First-principles data

Crystal & Space group & System & Theory & Result \\
\hline
MnAsS$_{4}$ & C2/m & spins parallel & r2SCAN+rVV10 & net magnetization 0.38 Bohr magnetons per atom \\
La$_{4}$AsTe$_{7}$ & P-4m2 & - & HSE06 & volume per atom 30.8 Å³/atom \\